Calculated properties

Antimony incorporated on the zinc sublattice in ordered Mg0.5Zn0.5S (P-4m2) (substitution level 1/8) was studied in HSE, where its computed widest gap in the density of states around E_F equals 1.152 eV, its computed E_LUMO − E_HOMO equals 1.130 eV, its total spin moment per cell equals 1 Bohr magnetons and its max. atomic spin moment m_s equals 0.418 Bohr magnetons.